First-principles data

Formula  Symmetry  System  Method  Remark  Result  experiment
orthorhombic BaZn2Sb2  Pnma  -  HSE06  -  calculated widest gap near the Fermi level 0.336 eV; calculated gap between filled and empty levels 0.336 eV  -
orthorhombic ordered Rb0.5K0.5AuS  Amm2  As-on-S substitution (As_S) (6-fold site), 1 of 8 replaced  HISS  doubtful  calculated widest gap near the Fermi level 1.538 eV  -
Sn4PtS8Se2  Cm  P substituting for Se (site 2 of 2), 1 in 4  rVV10  doubtful: the moment doesn't fit the electron count, so bands are partly filled on this k-mesh  calculated widest gap near the Fermi level 0.397 eV; calculated gap between filled and empty levels 0.000 eV  -
orthorhombic K2CuP  Cmcm  Ni-on-Cu substitution (Ni_Cu), 1 of 8 replaced  optPBE-vdW  doubtful  calculated widest gap near the Fermi level 0.784 eV  -
Gd3Cu3Sb4  I-43d  Si substituting for Sb, 1 in 16  HISS  doubtful  calculated widest gap near the Fermi level 0.392 eV  -
Ga3Al4As6Sb  Imm2  -  N12  -  calculated widest gap near the Fermi level 0.811 eV; calculated gap between filled and empty levels 0.811 eV  -
rhombohedral NaScIn2Cl6  R3  -  HSE06  -  calculated widest gap near the Fermi level 4.282 eV; calculated gap between filled and empty levels 4.282 eV  -
orthorhombic ordered Mg0.5Zn0.5Se  Pmn21  -  HSE06  -  calculated widest gap near the Fermi level 2.946 eV; calculated gap between filled and empty levels 2.946 eV  -
trigonal SiC  P3m1  B-on-C substitution (B_C) (site 5 of 5), 1 of 20 replaced  HSE06  -  calculated widest gap near the Fermi level 1.632 eV; calculated gap between filled and empty levels 0.000 eV  undoped SiC (α (hexagonal), P63mc): band gap 2.9 eV
monoclinic SiO2  Cc  Ge-on-Si substitution (Ge_Si) (site 2 of 2), 1 of 16 replaced  HSE06  -  calculated widest gap near the Fermi level 7.159 eV; calculated gap between filled and empty levels 7.159 eV  undoped SiO2 (phase not stated): band gap 9.0 eV (300 K)
orthorhombic ordered In0.25Al0.75P0.5As0.5  Amm2  -  HSE06  -  calculated widest gap near the Fermi level 1.616 eV; calculated gap between filled and empty levels 1.616 eV  -
trigonal SrCa2N2  P-3m1  As-on-N substitution (As_N), 1 of 12 replaced  DD-r²SCANH  -  calculated widest gap near the Fermi level 3.040 eV; calculated gap between filled and empty levels 3.040 eV  -
rhombohedral Bi2FeAlO6  R-3  neutral Fe-on-Bi antisite defect (Fe_Bi), periodic cell with 40 atoms  HSE06  not the ground state  calculated widest gap near the Fermi level 2.629 eV; calculated gap between filled and empty levels 2.629 eV; net spin moment of the cell 25 μB; largest spin moment on one atom 4.176 μB  -
Ge3STe2  P1  O substituting for S (site 2 of 2), 1 in 8  PBEsol  -  calculated widest gap near the Fermi level 0.380 eV; calculated gap between filled and empty levels 0.380 eV  -
tetragonal BaAgO2  P4/mmm  Au-on-Ag substitution (Au_Ag) (site 1 of 2), doped with 25% gold  HSE06  -  calculated widest gap near the Fermi level 0.576 eV; calculated gap between filled and empty levels 0.576 eV  -
rhombohedral Li2CaPbCl6  R3  Cd-on-Li substitution (Cd_Li) (site 2 of 2), 1 of 8 replaced  CAM-B3LYP  doubtful  calculated widest gap near the Fermi level 3.747 eV  -